{"formula": "ruthenium monosilicide", "sg": "#221", "case": "substitutional titanium on the ruthenium site", "xc": "RPBE", "remark": "not checked against measurements; it's magnetic in only some functionals", "formation energy relative to that of Ti's most stable site (extreme Ru-rich limit, where a native defect costs no energy) [eV]": 1.97, "formation energy relative to that of Ti's most stable site (extreme Si-rich limit, where a native defect costs no energy) [eV]": 0.00, "formation energy relative to that of Ti's most stable site (chemical potentials midway between their two extremes) [eV]": 0.73}
{"formula": "zirconium trialuminide", "sg": "#139", "case": "substitutional titanium on the zirconium site, Strukturbericht D0_23", "xc": "DFT-r2SCAN", "remark": "not checked against measurements", "formation energy relative to that of Ti's most stable site (extreme Al-rich limit, where a native defect costs no energy) [eV]": 0.00, "formation energy relative to that of Ti's most stable site (extreme Zr-rich limit, where a native defect costs no energy) [eV]": 0.76, "formation energy relative to that of Ti's most stable site (chemical potentials midway between their two extremes) [eV]": 0.00}
{"formula": "dinickel silicide", "sg": "#62", "case": "substitutional titanium on the silicon site", "xc": "RPBE", "remark": "not checked against measurements", "formation energy relative to that of Ti's most stable site (extreme Ni-rich limit, where a native defect costs no energy) [eV]": 0.00, "formation energy relative to that of Ti's most stable site (extreme Si-rich limit, where a native defect costs no energy) [eV]": 1.90, "formation energy relative to that of Ti's most stable site (chemical potentials midway between their two extremes) [eV]": 0.37}
{"formula": "ZrSi2", "sg": "Cmcm", "case": "Ti on Si's site, the 4c Si site whose nearest neighbor is Si at 2.60 Å", "xc": "DFT-r2SCAN", "remark": "not checked against measurements; it's magnetic in only some functionals", "formation energy relative to that of Ti's most stable site (extreme Zr-rich limit, where a native defect costs no energy) [eV]": 0.82, "formation energy relative to that of Ti's most stable site (extreme Si-rich limit, where a native defect costs no energy) [eV]": 5.15, "formation energy relative to that of Ti's most stable site (chemical potentials midway between their two extremes) [eV]": 2.80}
{"formula": "nickel monosilicide", "sg": "#62", "case": "substitutional titanium on the nickel site", "xc": "RPBE", "remark": "not checked against measurements", "formation energy relative to that of Ti's most stable site (extreme Ni-rich limit, where a native defect costs no energy) [eV]": 1.75, "formation energy relative to that of Ti's most stable site (extreme Si-rich limit, where a native defect costs no energy) [eV]": 0.00, "formation energy relative to that of Ti's most stable site (chemical potentials midway between their two extremes) [eV]": 0.00}
{"formula": "niobium disilicide", "sg": "#180", "case": "substitutional titanium on the niobium site", "xc": "DFT-PBEsol", "remark": "not checked against measurements", "formation energy relative to that of Ti's most stable site (extreme Nb-rich limit, where a native defect costs no energy) [eV]": 0.96, "formation energy relative to that of Ti's most stable site (extreme Si-rich limit, where a native defect costs no energy) [eV]": 0.00, "formation energy relative to that of Ti's most stable site (chemical potentials midway between their two extremes) [eV]": 0.00}